DFT results

We ran BEEF-vdW on CdZn3STe3 in #38 and found that its transverse elastic wave velocity in the polycrystal is 1.943 km s⁻¹ and its Debye temperature derived from elastic moduli is 209.8 K.
When neutral V(Te) in FePTe in #14 (36 atoms per supercell) is calculated with HSE06 (remark: doubtful: the run may have ended in a false, metastable or unconverged electronic or spin state), the calculated width of the largest electronic gap close to EF is 1.129 eV, the calculated energy gap between occupied and unoccupied states is 1.129 eV, the net spin magnetisation per cell is 2 μ_B and the largest local magnetic moment (spin contribution) is 1.423 μ_B.
When the (010) surface of Sc6ZnSe5 in C2/m (5.7 Å film) is calculated with r²SCAN, the E_surf is 0.97 J m-2.
We ran HSE06 on the Au6AgIn2(100) surface in #136 (17.8 Å slab) and found that its calculated bandgap is 0.00 eV.
When the Mn2AuN(11-20) surface in #166 (5.7 Å slab) is calculated with PET-OMat-S (machine-learned potential), the E_surf is 1.41 J m-2.
We ran r2SCAN+SOC on the TaNb2Mo3(101) surface in #123 (9.1 Å slab) and found that its work function Φ is 3.71 eV.
When the wurtzite LiBr(10-10) surface (14.3 Å slab) is calculated with LDA, the ionization potential is 7.47 eV.
We ran DD-RSH-CAM on neutral Ge(i) in CaAg2GeF8 in #65 (24 atoms per supercell) and found that its calculated energy gap between occupied and unoccupied states is 3.653 eV.
We ran LDA on a neutral Sb-on-Ga antisite (site 4 of 7) in Ga7As3Sb4 in Cm (42-atom cell, from the pure elements) (remark: doubtful: it includes the strain energy of another functional's geometry) and found that its defect formation energy is 1.48 eV.
When Li(Mg) in BaMg2Ge2 in #139 (on 1 of 10 sublattice sites) is calculated with MS2, the DOS within ~0.4 eV of EF is 0.260 states/eV per atom.
We ran vdW-DF3-opt1 on a slab cut parallel to the (010) plane of RhCu5 (about 7 Å thick, with platinum in place of the outermost copper) and found that its DOS within ~0.2 eV of EF is 1.063 states/eV per atom.
We ran PBEsol+DMFT on Fe3Co2Pt4 in #12 and found that its largest long-lived d-shell local moment in the paramagnetic state is 2.702 μ_B and its maximum equal-time d-shell moment is 2.894 μ_B.
When the (11-20) surface of PdNiAuIn2 in P3m1 (6.5 Å film) is calculated with PBEsol, the work function Φ is 4.51 eV.
When a slab cut parallel to the (100) plane of Mg2LaZn2 (~9 Å thick, indexed on the ordered crystal's axes, outermost La replaced by Ce) is calculated with LDA+SOC, the calculated bandgap is 0.00 eV.
We ran r²SCAN on the Ni4CuSn(110) surface in #12 (13.0 Å slab) and found that its DOS within ~0.2 eV of EF is 1.055 states/eV per atom.
We ran LDA on the ordered Sb2Se1.5Te1.5(010) surface in #71 (12.1 Å slab) and found that its work function Φ is 4.49 eV.
We ran r²SCAN on the (101) surface of RuNi2Ga3 in P4/mmm (8.4 Å film) and found that its mean nearest-neighbor separation is 2.439 Å, its slab thickness between the outermost nuclei is 7.292 Å and its smallest interatomic separation is 2.349 Å.
We ran HSEsol on the Zr3RhCo2Ga3(10-10) surface in #189 (12.0 Å slab) (remark: doubtful: it includes the strain energy of another functional's geometry) and found that its E_surf is 2.43 J m-2.
We ran DD-r2SCANH on Ir substituting for Ga (site 1 of 2) in GaSe in P-6m2 (1 in 16) (remark: doubtful: the step to a band edge, which was taken from another method's bands, may not hold here) and found that its calculated energy gap between occupied and unoccupied states is 0.000 eV.
When neutral V(Ta) in Hf2Ta2C3N in #47 (32 atoms per supercell) is calculated with mBEEF, the DOS within ~0.4 eV of EF is 0.210 states/eV per atom.
We ran rMS-RPBEl on the (11-20) surface of In3Al2N2P3 in R3m (5.7 Å film) and found that its electron affinity (EA) is 4.24 eV.
When the HfTiInN(11-20) surface in #164 (7.9 Å slab) is calculated with HSE12, the calculated bandgap is 0.00 eV.
We ran MS0 on the Ag6Al(11-20) surface in #148 (7.6 Å slab) (remark: doubtful: it includes the strain energy of another functional's geometry) and found that its E_surf is 1.08 J m-2.
When neutral Se(Ge) in GeSe2 in #122 (30-atom simulation cell, Ge-rich chemical potentials) is calculated with PBEsol, the defect formation energy is 2.41 eV.
When the (101) surface of Zr3Pd2Al in P4/mmm (11.7 Å film) is calculated with r²SCAN (remark: doubtful: it includes the strain energy of another functional's geometry), the E_surf is 1.84 J m-2.
We ran SOGGA on CaCuAuSiSe4 in #5 and found that its formation enthalpy is -0.60 eV atom⁻¹.
We ran r²SCAN on BaLaAl2O6 in #225 and found that its a-axis length is 7.694 Å.
When Co7Pt6 in #166 is calculated with PBEsol+SOC, the DOS within ~0.4 eV of EF is 1.262 states/eV per atom, the largest local magnetic moment (spin contribution) is 1.840 μ_B and the magnitude of the largest atomic orbital magnetic moment is 0.108 μ_B.
When neutral V(Mo) (site 2 of 4) in TiMo7 in #10 (32-atom simulation cell, Mo-rich chemical potentials) is calculated with PBEsol, the defect formation energy is 3.53 eV.
We ran r2SCAN+D3(BJ) on a 2D sheet of ScBr3 in #148 (2-layer-thick film) and found that its energy of cleavage is 0.20 J m-2.
When the Li2HgHF6(100) surface in #12 (11.2 Å slab) is calculated with HSE03+SOC, the electron affinity (EA) is 8.05 eV.
When Sc6NiGa5 in #65 is calculated with r²SCAN, the mean atomic volume is 18.2 Å^3/atom.